Calculated properties

## IrCoSi (space group P4/nmm)
v2-sregTM results
remark: doubtful: a missing or small moment may come from starting with too little spin, or none
optical reflectance for 589 nm light: 48.11 %
index of refraction n for 589 nm light: 3.363
Im(ñ) at 589 nm: 2.624
index of refraction n for 193 nm light: 2.058
Im(ñ) at 193 nm: 1.987

## CdHgO2 (space group Pmma), 1 + 1 superlattice
r2SCAN+D3(BJ) results
optical reflectance for 589 nm light: 26.04 %
index of refraction n for 589 nm light: 2.905
Im(ñ) at 589 nm: 0.680
index of refraction n for 193 nm light: 1.735
Im(ñ) at 193 nm: 0.945

## Mn2CoIn (space group F-43m)
r2SCAN results
remark: not the ground state
optical reflectance for 589 nm light: 51.98 %
index of refraction n for 589 nm light: 3.148
index of refraction n for 193 nm light: 1.481
Im(ñ) at 193 nm: 1.626

## CdHgSn2Se2 (space group Pccm), 1 + 1 superlattice
PBEsol+D3(BJ) results
optical reflectance for 589 nm light: 57.97 %
Im(ñ) at 589 nm: 3.592
index of refraction n for 193 nm light: 0.908
Im(ñ) at 193 nm: 1.548

## SrPbH2O2ClBr (space group P3m1), 2 + 2 superlattice
HSE06+BSE results
optical reflectance for 589 nm light: 12.98 %
index of refraction n for 589 nm light: 2.126

## Cr4Ga (space group I4/m)
AM05 results
optical reflectance for 589 nm light: 64.52 %
index of refraction n for 589 nm light: 4.883
Im(ñ) at 589 nm: 4.521
index of refraction n for 193 nm light: 1.528
Im(ñ) at 193 nm: 2.325

## V2Ru4ZnSi (space group P4/mmm), 1 + 1 superlattice
r2SCAN results
optical reflectance for 589 nm light: 64.14 %
index of refraction n for 193 nm light: 1.281
Im(ñ) at 193 nm: 2.329

## NiPdSi (space group P4/nmm)
LAK results
optical reflectance for 589 nm light: 54.63 %
index of refraction n for 589 nm light: 2.844
Im(ñ) at 589 nm: 3.209
index of refraction n for 193 nm light: 1.702
Im(ñ) at 193 nm: 1.958